With revTPSS, we obtain for trigonal Zr-Sc-Al compound ZrSc2Al9 in P-3m1 (remark: doubtful) a ΔH_mix relative to ScAl3 (Pm-3m) and ZrAl3 (Pm-3m) of -2.86 meV per atom.